## Y4MnIn (C2/m)
DFT (r2SCAN) results
largest on-site spin moment (sphere-integrated): 3.43 μB

## AgCrSnSe2S2 (Imm2)
DFT (r2SCAN) results
largest on-site spin moment (sphere-integrated): 2.81 μB
ΔE (lowest non-altermagnetic order minus lowest altermagnetic order): -26 meV per magnetic atom

## TiTaFe$_{2}$Ir$_{2}$Al$_{2}$ (P$\bar{4}$m2)
DFT (r2SCAN) results
largest on-site spin moment (sphere-integrated): 1.47 μB
ΔE (lowest non-altermagnetic order minus lowest altermagnetic order): -10 meV per magnetic atom

## KFeMo2O8 (C2/c)
r²SCAN+U results
largest on-site spin moment (sphere-integrated): 4.04 μB

## TiNbO$_{4}$ (Cm)
r²SCAN+U results
largest on-site spin moment (sphere-integrated): 0.59 μB

## Ca2CoNbO6 (P21/m)
r²SCAN+U results
largest on-site spin moment (sphere-integrated): 2.97 μB
ΔE (lowest non-altermagnetic order minus lowest altermagnetic order): -12 meV per magnetic atom

## Zr6MnSb2 (P-62m)
DFT (r2SCAN) results
largest on-site spin moment (sphere-integrated): 2.96 μB

## LiTlPaSe$_{3}$ (P2$_{1}$/m)
r²SCAN+rVV10 results
largest on-site spin moment (sphere-integrated): 0.95 μB